Simulation summary

compound  system  functional  remark  result
bare wurtzite ZnO(10-10)  ordered monolayer of the sulfonic acid C6H6O3S (R-SO3H → RSO3* + H*, R = phenyl, H* on a surface anion), 2.98 molecules per nm², 1 per cell  rev-vdW-DF2  this kind of calculation missed its lab check; such changes were mostly too negative  ΔΦ (vacuum level shift, no band bending) -0.74 eV
clean aluminum (111) surface  ordered monolayer of the carboxylic acid C3H6O2 (R-COOH → RCOO* + ½ H2, R = ethyl), coverage 4.15 molecules nm⁻², 2 per surface cell  optB88-vdW on rev-vdW-DF2 geometries  this kind of calculation missed its lab check; such changes were mostly too negative; noisy by about 0.05 eV; a thicker slab binds a little more weakly  ΔΦ -1.58 eV
bare α-Al2O3(1-102)  ordered monolayer of the thiol C12H26S (R-SH → RS* + H*, R = dodecyl, H* on a surface anion), 4.11 molecules per nm², 1 per cell  rev-vdW-DF2  this kind of calculation missed its lab check; such changes were mostly too negative  ΔΦ (vacuum level shift, no band bending) 0.23 eV
clean silver (111) surface  ordered monolayer of the thiol C11H24OS (R-SH → RS* + ½ H2, R = 11-hydroxyundecyl), coverage 3.97 molecules nm⁻², 2 per surface cell  rev-vdW-DF2  this kind of calculation missed its lab check; without the metal adatoms that real thiolates bind; such changes were mostly too negative  ΔΦ -0.38 eV
adsorbate-free monoclinic HfO₂(001) surface  ordered monolayer of the thiol C6H5F9S (R-SH → RS* + H*, R = 1H,1H,2H,2H-perfluorohexyl, H* on a surface anion), coverage 1.9 molecules nm⁻², 1 per surface cell  r2SCAN+rVV10 on rev-vdW-DF2 geometries  this kind of calculation missed its lab check; such changes were mostly too negative; the surface may rebuild to a lower form; includes a rearrangement of the surface  ΔΦ (vacuum level shift, no band bending) -0.13 eV
adsorbate-free monoclinic ZrO₂(001) surface  ordered monolayer of the alcohol C12H26O (R-OH → RO* + H*, R = dodecyl, H* on a surface anion), coverage 3.73 molecules nm⁻², 1 per surface cell  rev-vdW-DF2  this kind of calculation missed its lab check; such changes were mostly too negative; the surface may rebuild to a lower form  ΔΦ (vacuum level shift, no band bending) -1.18 eV
hydroxylated rutile SnO2(110), with 4.7 terminal OH and 4.7 bridging OH per nm²  ordered monolayer of the silanetriol C10H7F17O3Si (O-H* + R-Si(OH)3 → O-Si(OH)2R* + H2O, R = 1H,1H,2H,2H-perfluorodecyl), coverage 3.11 molecules nm⁻², 2 per surface cell  rev-vdW-DF2  this kind of calculation missed its lab check; sensitive to the slab's thickness; such changes were mostly too negative; the silanes aren't cross-linked  ΔΦ (vacuum level shift, no band bending) 1.04 eV